HSE gives Ba2AgAu3As4 in #115 a computed Eg (with SOC) of 0.00 eV.

r²SCAN predicts that MgZnSnF6 in #149 has a Vzz(Mg) of 0.30 ×10²¹ V/m², an EFG asymmetry parameter η at the Mg site of 0.00, a magnitude of the Mg quadrupole coupling constant of 1.45 MHz, a highest NQR transition frequency for Mg of 0.434 MHz, a Vzz(Zn) of 1.24 ×10²¹ V/m² and an EFG asymmetry parameter η at the Zn site of 0.00.

r²SCAN gives AuTa2S4 in #44 a gold 5d occupation number per atom of 9.6, a barycentre of the filled part of the Au 5d band referenced to the Fermi energy of -3.48 eV, a tantalum 5d occupation number per atom of 3.9, a sulfur 3p occupation number per atom of 4.5 and a barycentre of the filled part of the S 3p band referenced to the Fermi energy of -3.92 eV.

r²SCAN predicts that La2InSi2 in #127 has a real dielectric function ε1(633 nm) of 3.7 and a dielectric loss factor ε″ at 633 nm wavelength of 23.